Task: estimate the r²SCAN result for Ga$_{2}$GeTe [Pmn2$_{1}$, no. 31].
Answer: E$_{f}$ -0.20 eV/atom

Task: estimate the MACE-MPA-0 (machine-learned potential) result for Nd2ScNO3 [I4mm].
Answer: E$_{f}$ -2.88 eV/atom

Q: What does HSE06 give for InZnAgTe$_{3}$ [Cm, no. 8] (remark: doubtful: it includes the strain energy of another functional's geometry)?
A: The E$_{f}$ is -0.47 eV/atom.

Q: What does GGA-PBEsol give for Ga$_{3}$Al$_{3}$Zn$_{2}$Fe [P$\bar{6}$2m, no. 189]?
A: The E$_{f}$ is -0.06 eV/atom.

Q: What does SevenNet-l3i5 (machine-learned potential) give for AlAgSTe [C2, no. 5] (ordered, space group C2)?
A: The E$_{f}$ is -0.53 eV/atom.

Q: What does rev-vdW-DF2 give for SnTiSSe$_{3}$ [Cm, no. 8]?
A: The E$_{f}$ is -0.74 eV/atom.

Task: estimate the HSE06 result for TaZrCa$_{2}$O$_{6}$ [Fm$\bar{3}$m, no. 225].
Answer: E$_{f}$ -3.02 eV/atom

When AgBiSe2 (P-3m1) is measured, the formation enthalpy is -94.1 kJ/mol (298 K, EMF).
Task: estimate the LDA result for AgBiSe$_{2}$ [P$\bar{4}$2$_{1}$m, no. 113] (remark: doubtful: it includes the strain energy of another functional's geometry).
Answer: E$_{f}$ -0.18 eV/atom

Q: What does LDA give for Al$_{3}$Sb$_{2}$Se [Immm, no. 71] (remark: doubtful: it includes the strain energy of another functional's geometry)?
A: The E$_{f}$ is -0.20 eV/atom.

Q: What does r²SCAN give for PdCo$_{6}$Fe [Pmm2, no. 25] (remark: doubtful: it includes the strain energy of another functional's geometry)?
A: The E$_{f}$ is 0.05 eV/atom.

Q: What does GGA-PBEsol give for Pd2Cu3In2 [C2/m]?
A: The E$_{f}$ is -0.22 eV/atom.

Q: What does PBE+U give for Ga$_{7}$AgEu$_{2}$ [P$\bar{4}$m2, no. 115]?
A: The E$_{f}$ is -0.42 eV/atom.